## Tm(SeO3)Cl in Pnma
r2SCAN results
Cl a-axis RMS displacement at 298 K: 0.124 Å
√⟨u_b²⟩ of Cl at 298 K: 0.173 Å
r.m.s. amplitude of thermal vibration of Cl along the c-axis at T = 298 K: 0.115 Å
O a-axis RMS displacement at 298 K: 0.131 Å
√⟨u_b²⟩ of O at 298 K: 0.107 Å
r.m.s. amplitude of thermal vibration of O along the c-axis at T = 298 K: 0.120 Å

## Li5TcO6 in C2/m
r2SCAN results
O a-axis RMS displacement at 298 K: 0.077 Å
√⟨u_b²⟩ of O at 298 K: 0.076 Å
r.m.s. amplitude of thermal vibration of O along the c-axis at T = 298 K: 0.078 Å

## C12H22N2O2S2 in P-1
r2SCAN+rVV10 results
S a-axis RMS displacement at 298 K: 0.223 Å
√⟨u_b²⟩ of S at 298 K: 0.191 Å
r.m.s. amplitude of thermal vibration of S along the c-axis at T = 298 K: 0.143 Å

## NiGa2GeO6 in C2/c
r2SCAN+U results
Ge a-axis RMS displacement at 298 K: 0.059 Å
√⟨u_b²⟩ of Ge at 298 K: 0.057 Å
r.m.s. amplitude of thermal vibration of Ge along the c-axis at T = 298 K: 0.052 Å
O a-axis RMS displacement at 298 K: 0.075 Å
√⟨u_b²⟩ of O at 298 K: 0.071 Å
r.m.s. amplitude of thermal vibration of O along the c-axis at T = 298 K: 0.067 Å